Computed values

At the PBE+D3(BJ) level, Cd₃HgSe₃S (Pm) (remark: doubtful: it includes the strain energy of another functional's geometry) shows a formation enthalpy of -0.46 eV atom⁻¹.
According to r2SCAN, Hf₉Si₉C₁₆P₂ (R3m) (well-separated dopants) (remark: doubtful) has a total magnetic moment per cell of 0.466 μB, a largest on-site spin moment of 0.021 μB and a pairwise interaction energy ΔE_int (positive = repulsive) of -0.087 eV.